DFT results

At the PBEsol on r2SCAN geometries level, an extra Hf atom in amorphous Ti47N33O20 (relaxed from the largest voids, mean over sites) (remark: not checked against measurements; a learned potential made the glass) shows a solution energy (against bulk Hf) of -1.03 eV. At the r2SCAN level, an In atom (bonded to 6 O; 3.57 Å from the defect) at an O vacancy (charge +2; the missing O was bonded to 2 In and 1 Zn; nearest metals Zn at 1.5 Å, In at 2.1 Å, Zn at 2.7 Å, In at 2.9 Å and Zn at 3.1 Å) in a-InZnO (In:Zn = 2:1) (remark: not checked against measurements; a learned potential made the glass; without the cell's charged background, about 0.2 eV higher per unit of positive charge; with the core hole its sign may differ) shows an initial-state In 1s binding-energy shift (relative to its element's mean in the defect-free film) of -0.41 eV and an initial-state In 1s binding-energy shift (relative to the same atom without the defect) of -0.26 eV. At the DD-PBE0 on HSE06 geometries level, Pt on C's site in C (Fd-3m) (charge -2, spin 1, about C3v symmetry) (remark: the ground state is unsure) shows a net spin on all the C atoms of 1.39 electrons and a net spin on all the Pt atoms of 0.61 electrons. At the HSE06 level, the (P_Ge + C_Ge) complex in diamond-cubic Ge (net magnetization 0 μB (q = +1), 1 μB (q = 0)) (remark: a lower electronic state was found; the pair isn't bound at some charges; the carrier changes its orbital on the way; one vibration describes it poorly; from an extrapolated curve; such barriers missed their lab check, and real ones can be far lower) shows a classical capture barrier from the configuration-coordinate curves (electron capture at charge +1) of 0.07 eV, a Marcus capture barrier (electron capture at charge +1) of 0.05 eV and a Marcus capture barrier (hole capture at charge 0) of 0.02 eV.